Calculated properties

Mo3VN4 (P-3m1), Ti(V), 1 in every 4 substituted | PW91 | D(E) averaged from about 0.4 eV below to about 0.4 eV above EF: 0.433 states/eV per atom